{"compound": "InGaZnO₄", "space_group": "P2/m", "system": "(Mg_Zn + Fᵢ) complex, with its cations ordered, net spin 1 μB at charge 0 and 0 μB at charge -1", "method": "DD-r2SCAN", "remark": "the same atoms are lower as another defect; the carrier changes its orbital on the way; from an extrapolated curve; such barriers missed their lab check, and real ones can be far lower", "classical hole capture barrier at charge -1 from the configuration coordinate diagram [eV]": 0.02}
{"compound": "Pd substituting for one Ta atom at a depth of 3.3 Å in Si-terminated TaSi₂(10-12)", "method": "RPBE on rescaled rev-vdW-DF2 geometries", "remark": "the same calculation in rev-vdW-DF2 missed its lab check on pure metals", "substitution energy of Pd for Ta relative to bulk Pd and bulk Ta [eV]": 1.37, "segregation energy relative to the equivalent site 4.2 Å below the surface (negative if this site is favored) [eV]": -0.44}
{"compound": "unpassivated Ta(110) surface", "system": "reaction Cl* + H* → HCl (ligand's removal by adsorbed hydrogen; following HCl → Cl* + H*), 1.23 nm² cell", "method": "rev-vdW-DF2//r2SCAN+rVV10", "remark": "not checked against measurements", "energy change of reaction, final state = separated products [eV]": 3.46}
{"compound": "SiC", "space_group": "F-43m", "system": "Ti on Si's site at the Si core of the 30° Shockley partial, Burgers vector 1/6⟨112⟩, line along ⟨110⟩, glide plane (111), core structure: glide set, with its core atoms paired along the line, one defect per 12.3 Å of line", "method": "HSE06 on r2SCAN geometries", "remark": "not checked against measurements", "most stable charge state at the dislocation core with the Fermi level at mid-gap [e]": 0.00, "stable q (bulk site, EF − EV = Eg/2) [e]": 0.00, "(+2/0) transition level above the bulk valence band maximum for the defect at the dislocation core [eV]": 0.86}
{"compound": "aqueous cleavage of the Si-O bond of Si(OH)3-OC(O)CH3 (a cluster model of deposited SiO2) by water (helped by H3PO4)", "system": "3 further explicit waters, etchant at 1 mol/L, associative path", "method": "ωB97M-V/C-PCM//B3LYP-D4", "remark": "this method missed its lab check", "ΔG‡ at 25 °C (maximum rise in G from the reactants or any prior minimum) [kJ/mol]": 51.4, "log10 of the pseudo-first-order Eyring rate constant per bond in s⁻¹ at 25 °C and 1 mol/L etchant": 3.8}
{"compound": "aqueous cleavage of the Al-N bond of Al(NH₂)₂(NH₃)-NHAl(NH₂)₂(NH₃) (a cluster model of AlN) by H₂O₂ (keeping its O-O bond)", "system": "3 further explicit waters, etchant at 1 mol/L, a path on which the metal first binds the new group", "method": "ωB97M-V/SMD//B3LYP-D4", "remark": "this method missed its lab check; the metal has fewer neighbors than in many solids, so may react far more easily than its film; the metal may hold too few waters; ωB97M-V's barriers on metals are below measured ones; forms with a further bridge, which can be much lower, were left out", "activation free energy at 25 °C (largest rise from the reactants or any earlier minimum, on or off the pathway) [kJ/mol]": 53.1, "log10 of the pseudo-first-order Eyring rate constant per bond in s⁻¹ at 25 °C and 1 mol/L etchant": 3.5}
{"compound": "monoclinic HfO2", "space_group": "P21/c", "system": "Al on Hf's site next to Al on Hf's site, net spin 0 μB at charge 0 and 1 μB at charge -1, in a metastable form at charge -1", "method": "r2SCAN", "remark": "one charge is never the lowest (negative U); from an extrapolated curve; such barriers missed their lab check, and real ones can be far lower", "classical electron trapping barrier from configuration-coordinate potential energy curves, defect charge 0 before capture [eV]": 0.03, "electron capture barrier from Marcus theory (initial charge state 0) [eV]": 0.01}
{"compound": "reaction Ir(CH2CH)(C2H4)(acac)* → Ir(C2H4)(acac)* + CH2CH* on Ir(100)", "system": "acac: acetylacetonate", "method": "optB88-vdW//rev-vdW-DF2", "remark": "the same calculation in rev-vdW-DF2 missed its lab check", "reaction barrier measured from the adsorbed reactant [eV]": 0.83}
{"compound": "amorphous In-Zn oxide (In:Zn = 5:1)", "system": "O atom (bonded to 3 In; 3.24 Å from the defect) at interstitial H (charge -1; as a hydroxyl; nearest metals Zn at 2.4 Å, Zn at 2.4 Å, Zn at 2.5 Å, In at 2.5 Å and In at 3.1 Å)", "method": "LAK on r2SCAN geometries", "remark": "such values missed their lab check; a learned potential made the glass; metals trap two of the electrons, and in HSE06 such forms are almost never as stable as charge +1; includes a lasting rearrangement of the glass; the sign means little, as η is near 1", "¹⁷O NMR quadrupolar coupling parameter C_Q [MHz]": 3.53}
{"compound": "dissociation of adsorbed SiH₃N(CH₃)₂ into adsorbed SiH₂N(CH₃)₂ and adsorbed H on the Si-terminated (011) surface of IrSi (b < a < c setting) precovered with 19.1 Ir per nm²", "system": "1.57 nm² cell", "method": "rev-vdW-DF2", "remark": "this method missed its lab check on clean surfaces' barriers; the saddle is mainly another motion than the bond's breaking; the clean surface's value is doubtful", "coverage-induced shift of the transition-state energy from its clean-surface value, both relative to the gas phase [eV]": -0.11}
{"compound": "rutile TiO₂", "system": "Mo_Ti, charge -1, spin 3/2, about D2h symmetry, nucleus: Mo with 6 O at 2.05 to 2.06 Å, part of the defect and with the most spin", "method": "PBEsol on HSE06 geometries", "remark": "transition-metal guests' couplings missed their lab check; the orbital term is left out, and may be large", "isotropic hyperfine coupling constant a_iso of ⁹⁵Mo [MHz]": 43.0, "anisotropic ⁹⁵Mo hyperfine constant b (A∥ = a + 2b) [MHz]": 1.16}
{"compound": "a-InZnO (In:Zn = 1:2)", "system": "O atom (neighbours Zn at 1.92 Å (which has 4 O), Zn at 1.93 Å (4 O), In at 2.08 Å (6 O)), defect-free, quenched sample 4", "method": "HSE06 ΔSCF on r2SCAN geometries", "remark": "not checked against measurements; a learned potential made the glass", "O 1s binding energy relative to the average for oxygen in the defect-free film [eV]": -0.48}
{"compound": "ordered Ga₀.₈₇₅Al₀.₁₂₅As", "space_group": "F-43m", "system": "Au_Al, an ordered alloy, in the growth that favours it most, with chemical potentials relative to the elements of 0 eV for Au and -1.17 eV for Al", "method": "r2SCAN with HSE06 band edges", "remark": "not checked against measurements", "formation energy (charge -1, Fermi level at VBM) [eV]": 2.05, "formation energy (charge -2, Fermi level at VBM) [eV]": 3.00, "midgap formation energy [eV]": 1.31}
{"compound": "NbF₅* → NbF₄* + F* on Si-terminated NbSi₂(10-12) with 13.7 F nm⁻² preadsorbed", "system": "1.53 nm² cell", "method": "optB88-vdW//rev-vdW-DF2", "remark": "the same calculation in rev-vdW-DF2 missed its lab check on clean surfaces' barriers; the surface itself rearranges; an adsorbed state may be short-lived; it may split as it lands; the layer rearranges into a higher form than its reference, and a lower one may exist; may include a further rebuilding of the surface; no saddle, and the path may rise further", "barrier along the proposed path, relative to the adsorbed reactant [eV]": 2.69}
{"compound": "aqueous cleavage of the Si-O bond of Si(OH)2-O in the ring Si(OH)2O(SiH2O)4 (a cluster model of SiO2) by HF with HCl", "system": "3 further explicit waters, etchant at 1 mol/L, its parts already together, an alternative to the lowest path found, associative path", "method": "r2SCAN-D4/SMD//B3LYP-D4", "remark": "this method missed its lab check", "ΔG‡ at 25 °C (maximum rise in G from the reactants or any prior minimum) [kJ/mol]": 56.0}
{"compound": "a-InGaZnO (In:Ga:Zn = 3:1:2)", "system": "O atom (bonded to 1 In, 1 Ga and 1 Zn; 3.88 Å from the defect) at interstitial H (charge -1; as a hydroxyl; nearest metals Ga at 2.3 Å, In at 2.6 Å, In at 2.8 Å, In at 2.8 Å and Ga at 3.0 Å)", "method": "r2SCAN", "remark": "such values missed their lab check; a learned potential made the glass; it may ionize in a larger cell; metals trap two of the electrons, and in HSE06 such forms are almost never as stable as charge +1", "¹⁷O NMR quadrupolar coupling parameter C_Q [MHz]": 4.78, "EFG asymmetry parameter η": 0.22}
{"compound": "a free-standing (001) film of 6 cation layers cut from antipolar orthorhombic (Pbca) ZrO2", "system": "indexed on a 10.1 × 5.3 × 5.1 Å cell, bare, doped with 1 Si for Zr per 53 Å² cell, dopants in the second cation layer", "method": "r2SCAN+rVV10", "remark": "not checked against measurements", "average effective coordination number of Si": 4.7, "mean distance from Si to its bonded neighbours [angstrom]": 1.727, "average net Bader charge per Si atom [e]": 3.22, "average change in the vectors between bonded atoms far from any dopant [angstrom]": 0.01}
{"compound": "a-InGaZnO (In:Ga:Zn = 10:1:1)", "system": "O atom (bonded to 2 In and 2 Zn at 2.01 to 2.20 Å), defect-free, quenched sample 6", "method": "r2SCAN with semicore states", "remark": "such values missed their lab check; a learned potential made the glass; the sign means little, as η is near 1", "¹⁷O NMR quadrupolar coupling parameter C_Q [MHz]": 2.53}
{"compound": "ZrO₂ + 6.25 at.% Zn + 6.25 at.% W (cation basis), orthorhombic Pbca, antipolar", "system": "stress-free, one quasi-random Zr28Zn2W2O64 cell", "method": "r2SCAN+rVV10", "effective coordination number of Zn": 5.9, "mean bond length at Zn sites [angstrom]": 2.156, "effective coordination number of Zr": 6.7, "mean bond length at Zr sites [angstrom]": 2.143, "effective coordination number of W": 6.6, "mean bond length at W sites [angstrom]": 1.979}
{"compound": "Al(C₂H₅)₃ on RuAl(100) with Al termination and an F precoverage of 11.2 per nm²", "system": "1.07 nm² cell", "method": "RPBE//rev-vdW-DF2", "remark": "the same calculation in rev-vdW-DF2 missed its lab check on clean surfaces; the layer rearranges into a higher form than its reference, and a lower one may exist; it may split as it lands", "surface binding energy of the adsorbate, Eb (negative if bound) [eV]": -0.15}
{"compound": "a-GaZnO (Ga:Zn = 5:1)", "system": "O atom (neighbours Ga at 1.92 Å (which has 5 O), Ga at 1.96 Å (5 O), Zn at 1.96 Å (4 O), Zn at 2.18 Å (4 O); 2.53 Å from the defect) at interstitial H (charge -1; as H on metal; nearest metals Zn at 1.7 Å, Ga at 1.7 Å, Zn at 2.8 Å, Ga at 3.1 Å and Ga at 3.1 Å)", "method": "HSE06 on r2SCAN geometries", "remark": "such values missed their lab check; a learned potential made the glass; usually not the lowest form at this charge", "¹⁷O NMR quadrupolar coupling parameter C_Q [MHz]": 2.73, "EFG asymmetry parameter η": 0.32}
{"compound": "scandium substituting for hafnium near the interface of amorphous HfO₂ on amorphous SiO₂", "system": "0.0 Å into the amorphous HfO2 from interface 2, at a site bonded to 7 O, Fermi level at the VBM of amorphous HfO2, against hcp Sc and hcp Hf", "method": "HSE06", "remark": "one site in one model; a hybrid's energy for a metal is a doubtful reference; not checked against measurements", "defect formation energy in charge state +1 [eV]": 1.63, "defect formation energy in charge state 0 [eV]": 2.49, "defect formation energy in charge state -1 [eV]": 3.06}
{"compound": "OsAl", "space_group": "Pm-3m", "system": "freestanding 1.91-nm-thick (110)-oriented thin film, 9 atomic layers", "method": "PBEsol on rescaled r2SCAN geometries", "remark": "not checked against measurements", "energy ΔE above the bulk crystalline phase (T = 0 K) [eV atom⁻¹]": 0.238, "energy relative to bulk, normalised to the nominal surface area (T = 0 K) [J/m²]": 2.70}
{"compound": "α-cristobalite SiO₂(101) slab bearing 4.9 single silanols (≡Si-OH) per square nanometer of surface", "system": "gain peak (mostly the symmetric C-H stretch of CH2 bonded to C and N) in the infrared difference spectrum (after less before, reacting groups only, field normal to the surface, 20 cm-1 line width) of the step O-SiMe3* + SiH2(NEt2)2 → O-SiH2(NEt2)* + SiMe3(NEt2) (earlier: SiMe3(NMe2) binds at O-H and loses NMe2 as HNMe2), 1.6 nm² cell", "method": "r2SCAN+rVV10", "remark": "such values missed their lab check in r2SCAN+rVV10; the product may have lower forms", "band position (harmonic approximation) [cm⁻¹]": 3024}